Computed values

Rh2STe3Y6 (space group C2/m) was studied in r2SCAN+rVV10, where its elastic constant (C46) equals 11.4 GPa. Within r2SCAN, CaCuScSe3 (space group P21/m) is found to have an elastic constant (C44) of 29.2 GPa, an elastic constant (C55) of 31.2 GPa, an elastic constant (C66) of 42.3 GPa, an elastic constant (C15) of -5.4 GPa, an elastic constant (C25) of -1.5 GPa and an elastic constant (C35) of 6.6 GPa. Ga2SSe2 (space group Imm2) was studied in r2SCAN+rVV10, where its elastic constant (C44) equals 28.9 GPa, its elastic constant (C55) equals 30.0 GPa and its elastic constant (C66) equals 11.8 GPa. Within r2SCAN, Dy2S4Zn (space group Pnma) is found to have an elastic constant (C11) of 101 GPa, an elastic constant (C12) of 52.4 GPa, an elastic constant (C13) of 52.4 GPa, an elastic constant (C22) of 112 GPa, an elastic constant (C23) of 52.7 GPa and an elastic constant (C33) of 123 GPa. AlPPt6Sr2 (space group R-3m) was studied in r2SCAN, where its elastic constant (C11) equals 177 GPa, its elastic constant (C12) equals 89.9 GPa, its elastic constant (C13) equals 110 GPa, its elastic constant (C33) equals 139 GPa, its elastic constant (C44) equals 24.7 GPa and its elastic constant (C14) equals -10.1 GPa. 1T-CCl2Gd2 was studied in r2SCAN+rVV10, where its elastic constant (C11) equals 130 GPa, its elastic constant (C12) equals 37.0 GPa, its elastic constant (C13) equals 13.1 GPa, its elastic constant (C33) equals 40.4 GPa, its elastic constant (C44) equals 9.7 GPa and its elastic constant (C14) equals 0.2 GPa. Within r2SCAN, TiFeAl5 (space group P4/mmm) is found to have an elastic constant (C11) of 224 GPa, an elastic constant (C12) of 42.3 GPa, an elastic constant (C13) of 64.7 GPa, an elastic constant (C33) of 210 GPa, an elastic constant (C44) of 81.8 GPa and an elastic constant (C66) of 69.5 GPa. H4MgSr (space group Cmc21) was studied in r2SCAN, where its elastic constant (C44) equals 23.6 GPa, its elastic constant (C55) equals 49.7 GPa and its elastic constant (C66) equals 32.3 GPa.